Simulation summary

r²SCAN+rVV10 run on orthorhombic MoBr2F in No. 71 finished: max. atomic moment = 1.66 μ_B, magnetization = 0.36 T
DFT (r2SCAN) run on orthorhombic BaFeON in No. 64 finished: max. atomic moment = 3.18 μ_B, magnetization = 0.00 T, magnetic energy difference ΔE = E_other − EFM (lowest-energy other order) = -476 meV per magnetic atom
DFT (r2SCAN) run on monoclinic Cu4PtO5 in No. 10 finished: max. atomic moment = 0.65 μ_B, magnetization = 0.00 T, magnetic energy difference ΔE = E_other − EFM (lowest-energy other order) = -31 meV per magnetic atom
DFT (r2SCAN) run on orthorhombic SrEuNb2O6 in No. 44 finished: max. atomic moment = 6.74 μ_B, magnetization = 0.62 T, spin polarization ratio at the Fermi energy (absolute value) = 7 %, magnetic energy difference ΔE = E_other − EFM (lowest-energy other order) = 0.0 meV per magnetic atom